DFT results

According to PET-MAD-S 1.6 (machine-learned potential), GaInPSb (space group Pmm2) (+1.6% biaxial strain in the (010) plane) has an energy difference ΔE with respect to the unstrained lattice of 4.672 meV/atom and a half-trace of the in-plane stress tensor (compression negative) of 1.692 GPa.
According to PET-OMat-S (machine-learned potential), In$_5$PSb$_4$ (space group R3m) (+2.25% shear strain between [0001] and [1-100]) has an energy difference ΔE with respect to the unstrained lattice of 0.783 meV/atom and a shear stress of 0.344 GPa.